Simulation summary

Task: estimate the r²SCAN+rVV10 result for C₂H₄ on α-cristobalite SiO₂(101) with 4.9 single silanols per nm² (coverage 0.61 per nm², intact).
Answer: Q_Bader(adsorbate), net 0.03 e and E_vac(after adsorption) − E_vac(before adsorption) -0.16 eV

Task: estimate the rev-vdW-DF2 result for adsorbed CCHCHCH(C)O on Ru(101̄1).
Answer: adsorbate net charge from Bader charge analysis -1.55 e, ΔΦ upon adsorption (1 adsorbate per 0.93 nm²) -0.60 eV and largest harmonic frequency of the adsorbed species 3093 cm^-1

Q: What does rev-vdW-DF2 give for adsorbed AlI₂ on Mo(111)?
A: The adsorbate net charge from Bader charge analysis is -0.20 e, the ΔΦ upon adsorption (1 adsorbate per 1.2 nm²) is 0.25 eV and the largest harmonic frequency of the adsorbed species is 271 cm^-1.